Computed values

## Hf3ON (R3m)
GGA-PBEsol results
DOS near EF (about ±0.2 eV): 0.371 states/eV per atom
Hill shear modulus: 102.2 GPa
Young's modulus (Voigt–Reuss–Hill average): 263.6 GPa
C11: 356.4 GPa
C12: 133.4 GPa
C13: 142.4 GPa

## Mg2Sn3S3Se2 (R-3m), on the lattice of Mg2Pb3S3Se2
M08-HX results
calculated bandgap: 2.3 eV

## ordered K0.2Na0.8Br (#166)
GGA-PBEsol results
calculated bandgap: 4.1 eV

## AlBP2 (P3m1), +2% uniaxial strain along [11-20], other dimensions held
r²SCAN results
elastic strain energy: 3.904 meV per atom
uniaxial tensile stress (negative in compression): 3.918 GPa